Q: What does ωB97M-V/SMD//B3LYP-D4 give for the aqueous Y(OH)2(H2O)-OY(OH)2(H2O) + HF reaction (Y–O cleavage, Y2O3 cluster model) (3 added explicit waters, c(etchant) = 1 mol/L, via initial addition of the new group to the metal) (remark: this method missed its lab check; the change with temperature is unreliable; the metal has fewer neighbors than in many solids, so may react far more easily than its film; the metal may hold too few waters; ωB97M-V's barriers on metals are below measured ones; forms with a further bridge, which can be much lower, were left out)?
A: The Gibbs energy barrier at 80 °C (largest rise from the reactants or any minimum reached first) is 41.7 kJ/mol and the log10 of the Eyring rate per bond in s⁻¹ (80 °C, 1 mol/L of etchant) is 6.7.

Task: estimate the ωB97M-V/SMD//B3LYP-D4 result for the aqueous cleavage of the Ge-O bond of Ge(OH)F2-OGe(OH)3 (a cluster model of GeO2) by acid hydrolysis with H3O⁺ (3 further explicit waters, etchant at 1 mol/L, associative path) (remark: this method missed its lab check; the change with temperature is unreliable; probably too high, as the hydronium must stay beside the bond).
Answer: Gibbs energy barrier at 80 °C (largest rise from the reactants or any minimum reached first) 65.9 kJ/mol, log10 of the Eyring rate per bond in s⁻¹ (80 °C, 1 mol/L of etchant) 3.1, Gibbs energy barrier at 160 °C (largest rise from the reactants or any minimum reached first) 85.2 kJ/mol and log10 of the Eyring rate per bond in s⁻¹ (160 °C, 1 mol/L of etchant) 2.7

Q: What does ωB97M-V/SMD//B3LYP-D4 give for the aqueous-phase reaction of OH⁻ with Si(OH)3-SiH3 (Si cluster model) that breaks the Si-Si bond (3 additional explicit H₂O, etchant at 1 mol L⁻¹, associative reaction path) (remark: this method missed its lab check; the change with temperature is unreliable)?
A: The Gibbs energy barrier at 80 °C (largest rise from the reactants or any minimum reached first) is 46.8 kJ/mol and the log10 of the Eyring rate per bond in s⁻¹ (80 °C, 1 mol/L of etchant) is 5.9.

Task: estimate the ωB97M-V/SMD//B3LYP-D4 result for the reaction of the HF2⁻ anion with GeH3–SiH3 (model compound for SiGe) that cleaves the Ge–Si linkage in water (3 extra explicit H2O, [etchant] = 1 M, direct route, no adduct) (remark: this method missed its lab check; the change with temperature is unreliable; ωB97M-V's barriers for Ge and SiGe are far above those from measured etch rates).
Answer: Gibbs energy barrier at 80 °C (largest rise from the reactants or any minimum reached first) 169.9 kJ/mol and log10 of the Eyring rate per bond in s⁻¹ (80 °C, 1 mol/L of etchant) -12.3